First-principles data

Ag8PbCd3Zn12Ga8S32 (No. 1) / HSEsol / total magnetic moment per atom: 0.0 μ_B/atom
RbCd(NO3)Cl2 (No. 194) / r2SCAN+rVV10 / total magnetic moment per atom: 0.0 μ_B/atom
RbSH (P21/m) / r2SCAN+rVV10 / total magnetic moment per atom: 0.0 μ_B/atom
Sr32NbV7N32 (No. 1) / DFT (r2SCAN) / total magnetic moment per atom: 0.0 μ_B/atom